Computed values

gas-phase dissociation GaCl2(NHtBu)⁺ → GaCl(NHtBu) + Cl⁺ / ωB97M-V//ωB97X-D3(BJ) (remark: not checked against measurements; the ion is at best metastable) / dissociation energy at 0 K: 8.68 eV
silicon, nearest-neighbor C_i–Sb_Si pair, charge +2, spin 1/2, about Cs symmetry, nucleus: Sb with 4 Si at 2.57 to 2.68 Å, part of the defect, 3.86 Å from the atom with the most spin / r2SCAN on HSE06 geometries / ¹²¹Sb NQCC: -44.4 MHz / spin-up minus spin-down electron count in the atom's Voronoi cell: 0.000 electrons
OH-terminated amorphous SiO2 (4.1 OH nm⁻²), O atom (in a molecule with no bond to the surface; bonded to C and Si; accepting an H bond from O; one of 2 alike) of intact adsorbed Si(nPr)(OMe)3, at a coverage of 0.69/nm² / r2SCAN on r2SCAN+rVV10 geometries (remark: one small patch, and a learned potential made the glass; the surface is metastable, as it has a lower form) / ground-state partial charge on O from Bader analysis: -1.39 e / final-state Bader charge of O, including the core-hole charge: -0.79 e / adsorbate Bader electron gain in the core-hole state (overstates charge transfer): 0.08 / difference between the highest and lowest initial-state O 1s shifts of like atoms: 0.06 eV
IGZO in No. 10, nearest-neighbor V_In–N_O pair, Ga and Zn ordered in rows, charge +2, C1 symmetry, local vibrational mode: the 3rd highest of 3 / HSE06 at r2SCAN's lattice (remark: its lab check passed, but had no case like this) / ω_harm: 886 cm^-1